Computed values

When chalcopyrite magnesium silicon nitride is calculated with r2SCANh, the cell volume per atom is 10.5 Å³/atom.
We ran r2SCAN meta-GGA on vanadium monoxide (VO) in Pmmn (temperature: 300, grain: 20) (remark: without scattering by spins) and found that its lattice thermal conductivity along the most conductive direction at 300 K (BTE, r2SCAN) is 57.56 W m⁻¹ K⁻¹, its κ$_{L}$ (avg., isotopically pure, 300 K, r2SCAN-BTE) is 48.09 W m⁻¹ K⁻¹, its lattice thermal conductivity along the a axis at 300 K from the Boltzmann transport equation with r2SCAN is 57.56 W m⁻¹ K⁻¹, its b-axis lattice thermal conductivity at 300 K from the Boltzmann transport equation with r2SCAN is 49.19 W m⁻¹ K⁻¹ and its lattice thermal conductivity along [001] at 300 K obtained by solving the BTE with r2SCAN force constants is 37.41 W m⁻¹ K⁻¹.